compound	space group	system	theory	remark	result	lab value
MgTi2P2O10	P21/c, #14	+0.75% shear strain between [010] and [100]	DFT (PBEsol)	-	directionally averaged hole effective mass (harmonic mean) 2.734 m_0; strain energy 0.147 meV atom⁻¹; shearing stress (τ) 0.546 GPa	-
SiGe	P21/m, #11	+2% biaxial strain in the (001) plane	DFT-LDA	-	directionally averaged hole effective mass (harmonic mean) 0.148 m_0; strain energy 9.900 meV atom⁻¹; average in-plane stress (σxx + σyy)/2 (tensile > 0) 3.743 GPa	-
GaP	R-3m, #166	+1% biaxial strain in the (11-20) plane	WC	-	directionally averaged hole effective mass (harmonic mean) 0.208 m_0	unstrained GaP (F-43m): hole mass = 0.5 m_e (298 K)
MgZnSn2O6	R3, #146	-	DFT (PBEsol)	-	directionally averaged hole effective mass (harmonic mean) 2.002 m_0	-
Pb6Se3TeS2	P2, #3	-	r2SCAN meta-GGA	doubtful	directionally averaged hole effective mass (harmonic mean) 0.134 m_0	-
ScInGa2O6	Cm	+1% biaxial strain in the (001) plane	DFT (PBE)	doubtful	directionally averaged hole effective mass (harmonic mean) 5.138 m_0	-
β-Si3N4	P63/m, #176	at 6 GPa	r2SCAN meta-GGA	-	directionally averaged hole effective mass (harmonic mean) 1.001 m_0	-
SrSnTi2O6	P4mm, #99	-	PW91	doubtful	directionally averaged hole effective mass (harmonic mean) 0.754 m_0	-